r2SCAN gives LaSiO3 in P21/c, monoclinic (no spin) a calculated minimum direct band gap of 3.95 eV.
HSE06 predicts that ZnB4N4 in P31m, trigonal has a calculated minimum direct band gap of 1.36 eV.
HSE06 gives GaCsSb4Si2Se12 in P-42c, tetragonal a calculated minimum direct band gap of 2.42 eV and a calculated band gap with SOC of 2.37 eV.
HSE06 gives WTeSe in P63mc, hexagonal a calculated minimum direct band gap of 1.67 eV and a calculated band gap with SOC of 1.28 eV.
HSE06+D3 predicts that HfBeTe3 in Cmc21, orthorhombic has a calculated minimum direct band gap of 0.20 eV, a calculated band gap with SOC of 0.00 eV, a ρ of 7.17 g cm⁻³ and a formation energy ΔEcp relative to the most competing phases of 126 meV/atom.
HSE06 predicts that PbGd15O24 in R-3 has a calculated minimum direct band gap of 2.26 eV and a calculated band gap with SOC of 2.15 eV.
HSE06 gives AlMg2SrN3 in Pnnm, orthorhombic a calculated minimum direct band gap of 2.97 eV.
HSE06 gives FeCaO3 in P21/c, monoclinic a calculated minimum direct band gap of 1.48 eV, a ρ of 4.51 g cm⁻³ and a formation energy ΔEcp relative to the most competing phases of 73 meV/atom.